DFT results

α-cristobalite SiO2(101) with 4.9 single silanols per nm², reaction O-SiHMe2* + H → O-SiHMe(CH2)* + H2 (hydrogen abstraction by a radical; following O-H* + SiH2Me2 → O-SiHMe2* + H2; the grafted Si is bonded to one O of the surface), 1.63 nm² cell by RPBE//r2SCAN+rVV10 (remark: not checked against measurements) → activation barrier (from the adsorbed state) 0.24 eV, transition-state energy (relative to the separated reactants) 0.31 eV, reverse barrier (from the adsorbed products) 0.42 eV, overall barrier (largest rise from any state to a later one, desorption included) 0.31 eV
adsorbate-free Si(001)-(2×1), reaction AsH2C(CH3)3(g) → AsHC(CH3)3* + H* (dissociative adsorption) at the two atoms of one dimer (bare Si and bare Si), in-plane supercell area 2.36 nm² by RPBE//r2SCAN+rVV10 (remark: r2SCAN+rVV10 missed its lab check on barriers) → activation barrier (from the adsorbed state) 0.56 eV, transition-state energy (relative to the separated reactants) -0.07 eV, reverse barrier 1.42 eV